Simulation summary

According to LAK on r²SCAN geometries, an O atom (bonded to 3 Ga; 3.60 Å from the defect) at interstitial H (charge +1; as a hydroxyl; nearest metals Ga at 2.4 Å, Ga at 2.4 Å, Ga at 2.6 Å, Ga at 2.9 Å and Ga at 2.9 Å) in Ga-Zn-O in the amorphous phase (Ga:Zn at. ratio 2:1) (remark: such values missed their lab check; a learned potential made the glass; includes a lasting rearrangement of the glass) has a ¹⁷O QCC (C_Q) of 3.45 MHz.
At the r²SCAN on r²SCAN+rVV10 geometries level, an N atom (in C9H17N2Zr; bonded to 2 C and Zr, and to Hf of the surface; one of 2 alike) of the adsorbed product of the step O-H* + ZrCp(NMe2)3 → O-Zr(C5H5)(NMe2)2* + HNMe2 on hydroxylated (001) face of monoclinic-phase HfO$_{2}$ bearing 7.6 bridging OH groups per square nanometer (surface coverage 0.95 nm⁻²) (remark: the product may have lower forms) shows a ground-state Bader charge of N of -1.23 e, a q$_{Bader}$(N) with the core hole (hole charge included) of -1.19 e, an adsorbate's uptake of Bader electrons in response to core ionisation (overstates the charge transfer) of 0.22 and an initial-state ΔBE(N 1s) range across like atoms (max − min) of 0.30 eV.
At the LAK on r²SCAN geometries level, an O atom (bonded to 3 Zn; 2.81 Å from the defect) at an O vacancy with one H 3.9 Å away (charge -1; as H on metal; the missing O was bonded to 1 Ga and 3 Zn; the metals nearest to the vacant site are Zn at 1.5 Å, Zn at 1.6 Å, Zn at 1.8 Å, Zn at 2.0 Å and Zn at 3.3 Å) in amorphous Ga-Zn oxide (Ga:Zn = 1:2) (remark: such values missed their lab check; a learned potential made the glass; metals trap two of the electrons, and in HSE06 such forms are almost never as stable as charge +1) shows a ¹⁷O QCC (C_Q) of 3.98 MHz.
According to r²SCAN + spin-orbit coupling, orthorhombic intermetallic Lu$_{2}$Ni$_{2}$In (Cmmm) (a < b setting) (remark: not checked against measurements) has an a-axis ρ₀λ figure of merit in the constant-mean-free-path approximation of 9.81 ×10⁻¹⁶ Ω m², a ρ₀λ product along b (constant mean free path approximation) of 29.7 ×10⁻¹⁶ Ω m², a c-axis ρ₀λ figure of merit in the constant-mean-free-path approximation of 11.5 ×10⁻¹⁶ Ω m² and a directionally averaged resistivity–mean free path product, constant-λ approximation of 13.5 ×10⁻¹⁶ Ω m².
According to r²SCAN-D4/SMD//B3LYP-D4, aqueous-phase rupture of the Si–O linkage by the HF$_{2}$⁻ ion in gallium silicate modeled as the cluster SiF$_{3}$-OGa(OH)$_{2}$(H$_{2}$O) (3 extra explicit H2O, [etchant] = 1 M, associative alternative to the lowest pathway found) (remark: this method missed its lab check; the metal has fewer neighbors than in many solids, so may react far more easily than its film; the metal may hold too few waters; forms with a further bridge, which can be much lower, were left out) has an overall free-energy barrier ΔG‡ (25 °C, largest climb from the reactants or any earlier minimum) of 45.3 kJ mol⁻¹.
At the HSE06+D3(BJ)//r²SCAN+rVV10 level, an isolated Bi atom on a single WS$_{2}$ layer (remark: the same calculation in r2SCAN+rVV10 missed its lab check on metal adatoms) shows an adatom binding energy relative to the free atom (negative = bound) of -0.523 eV.
At the ωB97M-V/C-PCM//B3LYP-D4 with no outer waters and a literature proton hydration energy level, the deprotonation of aqueous [Ba(C$_{3}$H$_{2}$O$_{4}$)(H$_{2}$O)$_{8}$] to give [Ba(C$_{3}$H$_{2}$O$_{4}$)(OH)(H$_{2}$O)$_{5}$]⁻, 2 H$_{2}$O and H⁺ (ligand, in any protonation state: malonate) (remark: the same calculation in ωB97M-V/SMD missed its lab check) shows a −log₁₀ K$_{a}$ (T = 25 °C) of 19.2.
According to r²SCAN+rVV10//rev-vdW-DF2, the decomposition of adsorbed SiHBr$_{3}$ to adsorbed SiHBr$_{2}$ and adsorbed Br on silicon-terminated HfSi(210) (indexed with b < c < a) (remark: not checked against measurements) has a ΔE$_{rxn}$ (species adsorbed separately) of -0.95 eV.